First-principles data

According to r2SCAN on r2SCAN+rVV10 geometries, a surface O atom (bonded to O and 3 Ti; 1.8 Å below the adsorbate-free surface's top heavy atom) beside reacted F2 (split into 2 × F (on Ti)) on hydroxylated anatase TiO2(001) surface (4.7 terminal OH/nm²) (areal coverage of 0.78 per square nanometer) (remark: the real surface's full reconstruction is left out; other products may be lower) has a Bader charge of O (ground state) of -0.62 e.